Computed values

Crystal & Symmetry & System & Method & Remark & Formation energy from the elements [eV/atom] & experiment \\
\hline
PdPtSe4O10 & No. 2 & - & PW91 & doubtful: it includes the strain energy of another functional's geometry & -0.68 & - \\
Nb3Te4 & No. 176 & - & PET-OMAD-S (machine-learned potential) & - & -0.48 & - \\
Ni3RuAl4 & Im-3m & - & r2SCAN & - & -0.71 & - \\
sodium hexafluoroarsenate & No. 225 & - & PET-MAD-S 1.6 (machine-learned potential) & - & -2.59 & - \\
GeSi2N4 & P21/m & - & PBEsol & doubtful: it includes the strain energy of another functional's geometry & -0.96 & - \\
gallium(II) sulfide & No. 166 & - & PBE+D4 & doubtful: it includes the strain energy of another functional's geometry & -0.71 & GaS (P63/mmc): formation enthalpy -209.2 kJ/mol (298 K) \\
MoReS4 & No. 51 & - & LDA & doubtful: it includes the strain energy of another functional's geometry & -0.79 & - \\
RbReN2F2 & No. 15 & - & PET-MAD-S 1.6 (machine-learned potential) & - & -1.28 & - \\
PdPb2 & No. 140 & - & PET-OMat-S (machine-learned potential) & - & -0.20 & - \\
AlPS3 & - & sheet & MACE-MPA-0 (machine-learned potential) & - & -0.58 & - \\
titanium orthosilicate & No. 4 & - & r2SCAN & doubtful: it includes the strain energy of another functional's geometry & -3.13 & - \\
Ba3SrH6N2Se12 & P-6 & - & r2SCAN & - & -0.59 & - \\